At the DFT (r2SCAN) level, O_i in low-density a-InGaZnO<sub>4</sub> (ρ = 5.24 g/cm³) (at a site where it rests at charge 0 as a peroxide ion, with O bonded to Ga at 1.93 Å, Zn at 2.25 Å, In at 2.48 Å, and O bonded to Zn at 2.11 Å, In at 2.15 Å, Zn at 2.38 Å, Fermi level at the conduction band minimum, against ½O2) (remark: a learned potential made the glass; not checked against measurements, and a related check on crystals missed; one site in one model) shows a defect formation energy, q = 0 of 0.62 eV and a defect formation energy, q = -2 of -1.28 eV.
At the DFT (r2SCAN) level, oxygen interstitial defect in a-In-Ga-O, In/Ga = 2/1 (site forming a peroxide in charge state 0, one O bonded to Ga (1.86 Å) and In (2.17 Å), the other to two In (2.22 and 2.52 Å)) (remark: a learned potential made the glass; not checked against measurements, and a related check on crystals missed; one site in one model; includes a lasting rearrangement of the glass) shows an ε(0/2−) − E<sub>v</sub> of 0.54 eV.